Calculated properties

RPBE//PBE0-D3(BJ) gives the gas-phase reaction AlH2(CH3CH(CH3)O) → AlH3 + CH3C(CH3)O (remark: the same calculation in ωB97M-V missed its lab check on main-group barriers; the saddle lies below the separated products) a ΔH‡(298 K), single step of 111.5 kJ/mol.

r2SCAN ΔSCF predicts that the nearest metal to an H on metal at an O vacancy holding one H (charge -1; with two electrons trapped on metals) in amorphous InGaZnO$_4$ quenched at 270 K/ps (remark: not checked against measurements; a learned potential made the glass; without the cell's charged background, about 0.2 eV higher per unit of positive charge; most sites may ionize in a larger cell; most sites include a lasting rearrangement of the glass; most sites are probably less stable than at charge +1) has a Zn 2p core-level shift (CLS) averaged over 7 Zn sites and referenced to the mean Zn binding energy in the defect-free film of 0.26 eV, a Zn 2p binding energy minus its mean value in the defect-free film (minimum over 7 Zn sites) of 0.01 eV and a Zn 2p core-level binding energy shift relative to the Zn average in the defect-free film (maximum over 7 sites where the atom is Zn) of 0.67 eV.

r2SCAN+rVV10 gives one Nb atom on a free-standing 1H-MoSe$_2$ sheet with an isolated Mo vacancy (remark: not checked against measurements; the atom falls into the opening, which then holds it; a hop in from further out wasn't calculated; leaving the opening costs more) an energy barrier for passing through the monolayer from the landing site of 0.00 eV.

ωB97M-V//ωB97X-D3(BJ) gives the gas-phase dissociative electron attachment e⁻ + SiMe3(dmp) → SiMe2(dmp)⁻ + CH3 (dmp: 3-dimethylaminopropyl) (remark: not checked against measurements) a thermochemical threshold at 0 K of 3.01 eV.

transition-state theory on r2SCAN+rVV10 predicts that tetrakis(dimethylamido)hafnium adsorbed on a full inhibitor layer of acetic acid (bound by AcOH → C2H3O2* + H*; 3.2 per nm²) on bare C54-TiSi2(001) (1.57 nm² cell, gas at 10 Pa) (remark: not checked against measurements; the slab has a lower form; with estimated vibrations) has a lg θ$_{eq}$ for molecular adsorption at 250 °C, with no reactions considered of -7.3.

ωB97M-V/SMD//B3LYP-D4 gives the second transition state in the aqueous oxidation of the Al-Sb bond of Al(OH)2(H2O)-SbH2 (a cluster model of AlSb) by H2O2 (3 further explicit waters, etchant at 1 mol/L, multistep oxidation; at this point: 3 H transfers) a Wiberg bond index of the Al–Sb bond to the leaving group of 0.78, an IAO partial charge of the central Al of 1.21 e and an intrinsic atomic orbital (IAO) charge of the departing antimony of -0.15 e.

optB88-vdW//rev-vdW-DF2 gives Cu(111) with adsorbed CH$_2$CN (remark: the same calculation in rev-vdW-DF2 missed its lab check) an E$_{form}$ (ref. CH$_4$(g), NH$_3$(g), H$_2$(g)) of 3.56 eV.

PBEsol on r2SCAN+rVV10 geometries predicts that a vacuum-separated Hf$_{0.5}$Zr$_{0.5}$O$_2$ (101) slab containing 8 cation planes and constructed from the non-centrosymmetric orthorhombic structure (space group Pca2_1) (P ∥ c, alt. Hf/Zr planes, F⁻ ads. on (+) face, O swapped for F on (−) face, 2 each per 37 Å²) (remark: not checked against measurements; it may have no barrier to the lower form; only metastable) has an E$_{vac}$(P+ face) − E$_{vac}$(P− face) of -1.08 eV.

rev-vdW-DF2//r2SCAN+rVV10 gives the reaction HCl(g) → Cl(surface) + 1/2 H2(g) on Cl-covered W(110) at a coverage of 14.2 Cl atoms/nm², starting from the clean surface (0.85 nm^2 surface supercell) (remark: r2SCAN+rVV10 missed its lab check; a rebuilt layer, which a real surface needn't reach) an integral reaction energy at this coverage, averaged from zero coverage of -1.11 eV.

r2SCAN+rVV10 gives wurtzite GaN with Mg on 25% of the cation sites and Si on 25% of the cation sites (stress-free, one quasi-random Ga24Mg12Si12N48 cell) a mean basal-plane Born effective charge of Ga (⊥ c) of 2.63 e, a mean Born effective charge of gallium parallel to the c axis of 2.76 e, a mean basal-plane Born effective charge of Mg (⊥ c) of 1.88 e, a mean Born effective charge of magnesium parallel to the c axis of 2.00 e, a mean basal-plane Born effective charge of Si (⊥ c) of 3.13 e and a mean Born effective charge of silicon parallel to the c axis of 3.20 e.

LAK ΔSCF on r2SCAN geometries gives an O atom (of a hydroxyl; neighbours Ga at 1.91 Å (which has 4 O), Ga at 1.95 Å (4 O); H at 0.993 Å; 0.99 Å from the defect) at interstitial H (charge +1; as a hydroxyl; nearest metals Ga at 2.4 Å, Ga at 2.5 Å, Ga at 2.5 Å, Ga at 2.7 Å and In at 3.2 Å) in amorphous indium gallium zinc oxide with an atomic ratio of In:Ga:Zn = 1:3:2 (remark: a learned potential made the glass; without the cell's charged background, about 0.2 eV higher per unit of positive charge) an O 1s core-level binding energy shift relative to the O average in the defect-free film of 1.53 eV.

DFT-PBEsol gives a 2-atom copper cluster adsorbed on θ-TaN(0001) whose next N sites are all filled by NH (lowest-energy non-flat-lying structure) (remark: an idealized termination) a minimum Cu-Cu interatomic distance in the cluster of 2.24 Å, a d$_{min}$ to surface N of 2.06 Å, a total Bader charge of the cluster of 0.11 e, a Σm_Hirshfeld over the cluster atoms (spin only) of 0.0 Bohr magnetons and an E$_{adh}$ (vs. isolated cluster at its as-adsorbed geometry, positive if bound) of 1.53 eV.

r2SCAN+rVV10 gives Sc-substituted polar orthorhombic ZrO$_2$ with Sc on 6.25% of cation sites and 1.56% of the O sites vacant to compensate it ((111) film, -2% biaxial strain, one Zr$_{30}$Sc$_2$O$_{63}$ SQS) an average Bader charge of Sc of 2.11 e, an average Bader charge of Zr of 2.68 e and an average Bader charge of O of -1.34 e.

transition-state theory on rev-vdW-DF2//r2SCAN+rVV10 gives the reaction OH* + APTES → C9H22NO3Si* + H2O (APTES = (3-aminopropyl)triethoxysilane) on methylated amorphous SiO2 (a model of SiOCH), with 2.8 Si-CH3 and 1.4 OH per nm² (1.45 nm² cell, gas at 10 Pa) (remark: this method missed its lab check on sticking probabilities; one patch of a glass that a learned potential made; the slab may have a lower form; with estimated vibrations) a log10 k$_{fwd}$ (k$_{fwd}$ in s⁻¹, adsorbed reactant) at 250 °C of -3.0.

LAK on r2SCAN geometries gives an O atom (bonded to 4 In; 2.54 Å from the defect) at an O vacancy (charge +2; the missing O was bonded to 3 In and 1 Zn; nearest metals In at 2.3 Å, In at 2.3 Å, Zn at 2.6 Å, In at 2.6 Å and In at 3.7 Å) in amorphous In-Ga-Zn oxide (In:Ga:Zn = 5:1:3) (remark: such values missed their lab check; a learned potential made the glass) a C_Q(¹⁷O) of 2.72 MHz.

rev-vdW-DF2 predicts that Ru(hfac) adsorbed on Ru(0001) (hfac: hexafluoroacetylacetonate) (remark: this method missed its lab check) has a reaction energy of formation from solid ruthenium and the gases H$_2$O, CH$_4$, HF and H$_2$ of 9.12 eV.